DFT results

We ran GAM on D019 Fe₃Ga (+3% biaxial strain parallel to (0001), zero out-of-plane strain) and found that its magnetic moment is 2.0 μB per atom. When tetragonal FeO₆Pb₂Ta (P4/mmm) (-3.6% isotropic strain within the (110) plane) is calculated with r2SCAN+SOC (remark: not the ground state), the magnetic moment is 0.5 μB per atom. When Fe3Cu4 (R3) (+4.5% biaxial strain in the (10-10) plane) is calculated with hybrid DFT (HSE06), the magnetic moment is 1.3 μB per atom. When rhombohedral In₃Mg₂MnS₈ (R3̄m) (at 0.5 gigapascals) is calculated with DFT (r2SCAN), the magnetic moment is 0.3 μB per atom. When Ti2Mn2Ir2GaSi (C222) (spins up-up-down) is calculated with hybrid DFT (HSE06), the magnetic moment is 0.1 μB per atom. We ran DFT (r2SCAN) on orthorhombic B₄Mn (Immm) (+2.4% isotropic strain within the (100) plane) and found that its magnetic moment is 0.1 μB per atom. We ran DFT-PBEsol on V2Co4PtGeSi4 (I4mm) (at 10 GPa) and found that its magnetic moment is 0.0 μB per atom. When tetragonal CoPt₄ (I4/mmm) (moments aligned ferromagnetically) is calculated with LDA+SOC, the magnetic moment is 0.5 μB per atom. When L21 AlCo₂Ti (+1% uniaxial strain parallel to [001]) is calculated with DFT (r2SCAN), the magnetic moment is 0.2 μB per atom. Measurements on unstrained AlCo2Ti (Fm-3m) find a saturation moment per atom of 0.177 μB (at 4.2 or 5 K). We ran hybrid DFT (HSE06) on tetragonal Bi₂ClHoO₄ (P4/mmm) and found that its magnetic moment is 0.5 μB per atom. When rhombohedral F₆ReSn (R3̄) (fixed PbReF₆ cell) is calculated with DFT-PBEsol, the magnetic moment is 0.4 μB per atom. We ran hybrid DFT (HSE06) on orthorhombic As₄Ba₂Cr₄N (Pmmm) (magnetic moments reversed on every other (100) plane) and found that its magnetic moment is 0.1 μB per atom. When CaMn2O5 (Pmmn) (on the lattice of CaV2O5) is calculated with DFT-PBEsol, the magnetic moment is 0.7 μB per atom. When rhombohedral CoPt (R3̄m) (fixed PtRu cell) is calculated with WC, the magnetic moment is 1.1 μB per atom. When unstrained CoPt (tetragonal, P4/mmm) is measured, the saturation moment per atom is 1.18 μB (low temperature). When trigonal ClCrS (P3m1) is calculated with DFT (LDA), the magnetic moment is 1.0 μB per atom. When tetragonal FeGeMn₂ (P4/mmm) is calculated with DFT (r2SCAN) (remark: doubtful: it relaxed to a cell whose proportions differ from the given one's by over 8%), the magnetic moment is 2.1 μB per atom. We ran DFT-PBEsol on orthorhombic Te₅Ti (Cmmm) and found that its magnetic moment is 0.1 μB per atom. We ran HISS on hexagonal NiSbV (P6₃/mmc) and found that its magnetic moment is 1.0 μB per atom. When orthorhombic C₂CaMn₂ (Fddd) (magnetic moments reversed on every other (010) plane) is calculated with optB88-vdW, the magnetic moment is 0.0 μB per atom. We ran TM on tetragonal CrPt₉Ti₂ (P4/mmm) and found that its magnetic moment is 0.3 μB per atom. When O₂V(R) (+2.4% uniaxial strain parallel to [110]) is calculated with SCAN, the magnetic moment is 0.3 μB per atom. We ran WC on BaLaMn2S5 (P4/mmm) and found that its magnetic moment is 0.9 μB per atom. We ran DFT-PBEsol on VNbGe2 (P-6m2) (at 5 GPa) and found that its magnetic moment is 0.4 μB per atom. We ran OFR2 on orthorhombic FeNi₄Pt (Cmmm) (+4.5% isotropic strain within the (100) plane) and found that its magnetic moment is 1.0 μB per atom. We ran DFT (LDA) on tetragonal Fe₂Si₂U (I4/mmm) (+1.5% isotropic strain within the (001) plane) and found that its magnetic moment is 0.0 μB per atom. When trigonal MnO₆PbW (P312) (spiral order, spins rotating in 90° steps) is calculated with hybrid DFT (HSE06), the magnetic moment is 0.0 μB per atom. When orthorhombic Co₄Ni₃Pt (Pmm2) (+2% biaxial strain parallel to (010), zero out-of-plane strain) is calculated with DFT (r2SCAN), the magnetic moment is 1.3 μB per atom. When orthorhombic CeCuHf₂N₄ (Cmcm) (+2.4% biaxial strain parallel to (001), zero out-of-plane strain) is calculated with DFT-PBEsol, the magnetic moment is 0.1 μB per atom. We ran DFT-PBEsol on tetragonal InMn₂Ta (P4/mmm) (magnetic moments reversed on every other (100) plane) and found that its magnetic moment is 0.0 μB per atom. We ran GAM on Sr3NiO4 (R-3c) (on the lattice of Ba3NiO4) and found that its magnetic moment is 0.2 μB per atom. When monoclinic ClFeO (P2/c) is calculated with r2SCAN+rVV10, the magnetic moment is 0.0 μB per atom. We ran DFT (r2SCAN) on orthorhombic CuO₂Sr (Cmcm) (-2% uniaxial strain parallel to [010]) and found that its magnetic moment is 0.2 μB per atom.